Formula, System, Method, Remark, Result
the reaction HCOOH* → CHOH* + O* on Mo(110) precovered with 10.7 O per nm², 1.12 nm² cell, harmonic transition-state theory on optB88-vdW//rev-vdW-DF2, "the same calculation in rev-vdW-DF2 missed its lab check on clean surfaces' barriers; the layer rearranges into a lower form than its reference; the layer has a lower arrangement that the search missed; the barrier may be far too high, as the path may not begin at the reactant's lowest pose; counts from the reactant's rearranged layer; the top may be too high, as its layer is in a higher form than the reactant's", log10 kf(200 °C) in s⁻¹ 0.4; log10 kf(300 °C) in s⁻¹ 2.5; log10 kf(400 °C) in s⁻¹ 4.0
CH3NCH2 + O → CH3NCH + OH reaction with all species adsorbed on Ru(0001), -, harmonic transition-state theory on optB88-vdW//rev-vdW-DF2, the same calculation in rev-vdW-DF2 missed its lab check on barriers, "log10 of the forward reaction rate per site in s⁻¹ at unit coverages and 200 °C -0.2; log10 of the forward reaction rate per site in s⁻¹ at unit coverages and 300 °C 2.1; log10 of the forward reaction rate per site in s⁻¹ at unit coverages and 400 °C 3.8; log10 of the reverse rate coefficient in s⁻¹ per surface site at 300 °C, for unit coverages of the reacting species 3.7"